Q: What does DFT-r2SCAN give for manganese (0001) [P63/mmc] (4.0 Å thick)?
A: The vacuum work function is 4.92 eV.
Experiment gives Mn (I-43m) a work function of 4.1 eV (photoelectric).

Task: estimate the DFT-HSE06 result for a (110) slab of CoPt5 (t_film ≈ 8 Å, surface ∥ parent {100}_cubic, outermost Co → Fe) (remark: doubtful).
Answer: vacuum work function 5.33 eV

Q: What does DFT (LDA) give for MgAgBi (110) [F-43m] (7.0 Å thick)?
A: The vacuum work function is 4.34 eV.

Q: What does WC give for Nb2Ru3Al (110) [P4/mmm] (4.4 Å thick)?
A: The vacuum work function is 4.34 eV.

Task: estimate the r2SCAN+SOC result for Ti2Pt (100) [I4/mmm] (7.8 Å thick).
Answer: vacuum work function 3.70 eV

Q: What does DFT-r2SCAN give for the (110) surface of Ru2Ir3Zn [P4/mmm] (7.6 Å film)?
A: The vacuum work function is 5.15 eV.

Task: estimate the HISS result for Pd2TeSe6 (0001) [P-31m] (9.7 Å thick) (remark: doubtful).
Answer: vacuum work function 5.22 eV

Task: estimate the PBEsol+SOC result for CoPt2 (001) [Cmcm] (3.8 Å thick).
Answer: vacuum work function 5.46 eV

Task: estimate the DFT-HSE06 result for RuNi4Al5 (100) [C2/m] (11.8 Å thick).
Answer: vacuum work function 4.22 eV

Q: What does DFT (LDA) give for IrCo4 (001) [I4/mmm] (8.5 Å thick)?
A: The vacuum work function is 4.35 eV.

Task: estimate the HSE12 result for the (10-10) surface of Sc3Ga4Ge2 [P-62m] (5.9 Å film).
Answer: vacuum work function 3.48 eV

Q: What does DFT (LDA) give for TaCoNiSi3 (11-20) [R3m] (3.9 Å thick)?
A: The vacuum work function is 4.49 eV.